DFT results

crystal  symmetry  case  method  density of states within about 0.4 eV of the Fermi level [states/eV per atom]
Ti₂CO  P3̄m1  fixed Ti₂CN cell  SCAN+rVV10  0.469